Calculated properties

crystal, space group, system, functional, result
IrMn, P4/mmm, +0.5% biaxial strain in the (001) plane, PBEsol, calculated band gap 0.00 eV
Au2AlBSe4, "I-4, No. 82", -, PBEsol, energy of formation -0.18 eV per atom
antimony sulfide, "R-3c, No. 167", at 1.5 GPa, TM, median energy of the optical transitions 3.540 eV
LiTiIrSn, F-43m, -, PBEsol, static permittivity 31.6